1. Nb5MoB12 (P6/mmm): anisotropic Eliashberg theory in PBEsol anisotropic Eliashberg Tc 17.8 K
2. V5MoGe2 (P-4m2): anisotropic Eliashberg theory in PBEsol anisotropic Eliashberg Tc 24.5 K
3. Nb2ReB2 (P4/mbm): anisotropic Eliashberg theory in PBEsol anisotropic Eliashberg Tc 0.6 K
4. LuSc3Mo4C8 (P-3m1): anisotropic Eliashberg theory in PBEsol anisotropic Eliashberg Tc 32.3 K
5. PdPb3Bi2 (P4/nmm): anisotropic Eliashberg theory in PBEsol anisotropic Eliashberg Tc 3.9 K
6. AlB2-type niobium diboride: anisotropic Eliashberg theory in PBEsol anisotropic Eliashberg Tc 9.2 K; vs lab value: superconducting temperature 0.62 K (conflicting reports)
7. titanium silicocarbide MAX phase: anisotropic Eliashberg theory in PBEsol anisotropic Eliashberg Tc 0.0 K
8. Co3BeSi4 (R-3m): anisotropic Eliashberg theory in PBEsol anisotropic Eliashberg Tc 0.3 K
9. Nb2Ge (I4/mcm): anisotropic Eliashberg theory in PBEsol anisotropic Eliashberg Tc 4.6 K; vs lab value: Nb2Ge (phase not stated): superconducting temperature 1.9 K
10. AlTi4N5 (I4/mmm): anisotropic Eliashberg theory in PBEsol anisotropic Eliashberg Tc 14.1 K
11. Zr2Ta3C4O (R-3m): anisotropic Eliashberg theory in PBEsol anisotropic Eliashberg Tc 12.6 K
12. TaMo2S6 (P6_3/mcm): anisotropic Eliashberg theory in PBEsol anisotropic Eliashberg Tc 0.3 K
13. Zr2Nb4In (I4/mmm): anisotropic Eliashberg theory in PBEsol anisotropic Eliashberg Tc 10.2 K
14. AuSbTe (P3m1): anisotropic Eliashberg theory in PBEsol anisotropic Eliashberg Tc 2.2 K
15. ZrNbC2 (P-3m1): anisotropic Eliashberg theory in PBEsol anisotropic Eliashberg Tc 5.5 K
16. C14 MoBe2 (P6_3/mmc): anisotropic Eliashberg theory in PBEsol anisotropic Eliashberg Tc 0.3 K